Calculated properties

Calculations on ZnCd3SeSTe2 [#8] with PBEsol yield a harmonic mean of the directional hole effective masses of 0.158 m_0, an arithmetic mean of the Voigt and Reuss shear moduli of 16.97 GPa, an aggregate Young's modulus Y (VRH) of 45.77 GPa, a maximum phonon frequency at Γ (simulation cell) of 257.4 cm-1, a mixing enthalpy with respect to Cmm2 Cd3ZnSe2Te2 and Cmm2 Cd3ZnS2Te2 of 0.831 meV/atom and a Poisson's ratio ν_H in the Hill approximation of 0.348.
Calculations on ordered Hf0.8Ti0.2Se2 [#12] with r2SCAN+D3(BJ) yield a harmonic mean of the directional hole effective masses of 0.246 m_0.